Calculated properties

Compound	Space group	Case	Method	Remark	Result
unmodified iridium (111)	-	ordered monolayer of the thiol C8H18S (R-SH → RS* + ½ H2, R = octyl), surface density 5.24 molecules per nm², 1 in each cell	rev-vdW-DF2	not checked against measurements	WF of the uncoated surface 5.79 eV
tetragonal (P42/nmc) HfO2 with Al on 6.25% of the cation sites, Y on 6.25% of the cation sites and compensating vacancies on 3.12% of the O sites	-	stress-free, one quasi-random Hf28Al2Y2O62 cell	DFT-PBEsol	the same calculation in r2SCAN+rVV10 missed its lab check; the polar phase is strongly distorted; the tetragonal cell is distorted, and is tetragonal only on average	relative energy with respect to the ferroelectric Pca2_1 phase -39.6 meV per formula unit
TiSi₂ (titanium disilicide)	Cmcm, no. 63	Ti-rich by 0.2 at.%	PBEsol + dilute-defect thermodynamics	the same calculation in r2SCAN missed its lab check on diffusion in compounds; a lower path may exist	Ea^eff (V_Ti, a axis, 300 °C), formation + migration 6.58 eV; Q2V,eff (∥ a, 300 °C), E_f,2V + Em,2V 5.12 eV; effective diffusion activation energy Ea at 300 °C, Ti self-interstitial mechanism, a direction, sum of formation and migration energies 5.52 eV
the aqueous reaction H2O + In(OH)2(PH2)(H2O) → PH3 + In(OH)3(H2O)	-	undissociated molecules at 1 mol/L in pure water, no explicit solvent	r2SCAN-D4/SMD//B3LYP-D4	checked against only a few measurements	Gibbs free energy of reaction at 25 °C 24.9 kJ mol⁻¹
2H-aluminium nitride	-	Fe at an interstitial site, neutral defect with 2 unpaired electrons, concentration 1 × 10²⁰ cm⁻³, directionally averaged	r2SCAN + T-matrix and Boltzmann transport	this method missed its lab check; leaves out scattering by the defect's spin or reorientation	κ_lat at 300 K with defect-induced IFC changes alone (defect mass set to zero) 187 W m-1 K-1
amorphous InGaZnO4 of low density (5.53 g/cm³)	-	Zn atom (bonded to 4 O; 3.45 Å from the defect) at an O vacancy (charge 0; the missing O was bonded to 2 In, 1 Ga and 1 Zn; nearest metals Ga at 1.4 Å, Zn at 1.6 Å, In at 2.5 Å, In at 2.9 Å and Ga at 3.1 Å)	LAK on r2SCAN geometries	such values missed their lab check; a learned potential made the glass; the sign means little, as η is near 1	QCC C_Q for Zn-67 20.4 MHz
interstitial C at the asymmetric 22° grain boundary (10 -9 -1 7)/(5 -11 6 7) in hcp Ru	-	site ranked 74 of 101 from the most stable by a learned potential, 0.84 solute atoms per nm²	DFT-PBEsol	not checked against measurements	segregation energy vs. lowest-energy bulk site in Ru (E_seg < 0: bound) -0.24 eV
Cl_Ti substitutional defect at the coherent heterointerface of C54 TiSi₂(001) and α-quartz SiO₂(0001) (O-terminated)	-	most stable site, one solute atom per 0.59 nm², matched at 1:1 surface cells, rotated by 0.1°, SiO2 strained by -2.9% and -3.4%, with a the shortest axis and c the longest	DFT-r2SCAN	an idealized interface, with no sites tried inside the SiO2; may not be fully relaxed	shortest Cl-Si distance from the solute 2.15 Å; shortest Cl-O distance from the solute 2.68 Å; Voronoi cell volume of the Cl solute 19.1 Å3